At the optPBE-vdW level, chalcopyrite ZnSnAs2 (No. 122) ((001) in-plane biaxial strain of +0.5%) shows an energy relative to the unstrained cell of 0.259 meV/atom and a mean in-plane stress, positive in tension of 0.363 GPa.